Pressure slope of the gap: theory against experiment

### zinc-blende InP (F-43m)
| source | value | notes |
|---|---|---|
| r²SCAN+rVV10 | 81.2 meV/GPa | calculated |
| measured | 87.1 meV/GPa | single crystal, 1.3e+19 carriers per cm³, 298 K, direct gap, n-type, linear coefficient of quadratic fit, photoluminescence |

### chalcopyrite AgInSe2 (I-42d)
| source | value | notes |
|---|---|---|
| r²SCAN+rVV10 | 19.8 meV/GPa | calculated |
| measured | 27 meV/GPa | 300 K, absorption |

### scheelite-type BaWO4 (I41/a)
| source | value | notes |
|---|---|---|
| r2SCAN | -4.3 meV/GPa | calculated |
| measured | 8.9 meV/GPa | scheelite, direct gap |

### tetragonal TlInSe2 (I4/mcm)
| source | value | notes |
|---|---|---|
| r²SCAN+rVV10 | -84.6 meV/GPa | calculated |
| measured | -148 meV/GPa | TlSe type, single crystal, indirect gap, optical absorption |

### sphalerite-type CdTe
| source | value | notes |
|---|---|---|
| r²SCAN+rVV10 | 75.3 meV/GPa | calculated |
| measured | 80 meV/GPa | - |
| measured | 79 meV/GPa | electroreflection |
| measured | 78 meV/GPa | absorption |

### hexagonal CdSe
| source | value | notes |
|---|---|---|
| r²SCAN+rVV10 | 43.1 meV/GPa | calculated |
| measured | 50 meV/GPa | direct gap |

### ε-GaSe
| source | value | notes |
|---|---|---|
| r²SCAN+rVV10 | -64.3 meV/GPa | calculated |
| measured | -115 meV/GPa | ε, single crystal, indirect gap, hydrostatic, up to 14 kbar, optical absorption |

### rock-salt NaBr (Fm-3m)
| source | value | notes |
|---|---|---|
| r²SCAN+rVV10 | 144 meV/GPa | calculated |
| measured | 138 meV/GPa | NaCl structure, from exciton energy shift |

### rhombohedral Bi2Te3
| source | value | notes |
|---|---|---|
| r²SCAN+rVV10 | -136 meV/GPa | calculated |
| measured | -20 meV/GPa | - |

### CdCl2-type NiI2 (R-3m)
| source | value | notes |
|---|---|---|
| r²SCAN+U+rVV10 | -52.7 meV/GPa | calculated |
| measured | -62 meV/GPa | single crystal, 298 K, charge-transfer gap, linear fit under pressure, near-IR absorption edge |

### chalcopyrite AgGaSe2
| source | value | notes |
|---|---|---|
| r2SCAN | 47.9 meV/GPa | calculated |
| r²SCAN+rVV10 | 47 meV/GPa | calculated |
| measured | 53 meV/GPa | chalcopyrite, 300 K |

### chalcopyrite ZnSnAs2
| source | value | notes |
|---|---|---|
| r²SCAN+rVV10 | 76.5 meV/GPa | calculated |
| measured | 82 meV/GPa | absorption |